[r²SCAN+U+rVV10] monoclinic KCuCrCl6 (C2, monoclinic): electron effective mass m_e* along the b direction = 9.3 m_0, m_e* at 17° from [101] = 44 m_0